First-principles data

With MN15, we obtain for Sr8SnPbO12 (R-3) (remark: doubtful: it includes the strain energy of another functional's geometry) a Sr4SnO6–Sr4PbO6 mixing energy (R-3c endmembers as reference) of 0.427 meV/atom.